Simulation summary

With LAK on r²SCAN geometries, we obtain for an In atom (bonded to 6 O; 3.31 Å from the defect) at interstitial H (charge +1; as a hydroxyl; nearest metals In at 2.5 Å, In at 2.6 Å, In at 2.8 Å, Ga at 2.9 Å and In at 3.0 Å) in amorphous indium-gallium oxide (2:1 In:Ga) (remark: such values missed their lab check, which had only other elements; a learned potential made the glass; includes a lasting rearrangement of the glass) a quadrupole coupling C_Q of ¹¹⁵In of -224 MHz. Calculations on an In atom (bonded to 6 O; 2.60 Å from the defect) at interstitial H (charge -1; as a hydroxyl; nearest metals Zn at 2.6 Å, In at 2.6 Å, In at 2.7 Å, In at 2.8 Å and In at 2.8 Å) in amorphous indium-zinc oxide (5:1 In:Zn) with DFT (r2SCAN) (remark: such values missed their lab check, which had only other elements; a learned potential made the glass; it may ionize in a larger cell; metals trap two of the electrons, and in HSE06 such forms are almost never as stable as charge +1; includes a lasting rearrangement of the glass) yield a quadrupole coupling C_Q of ¹¹⁵In of 169 MHz and a field-gradient asymmetry η of 0.84.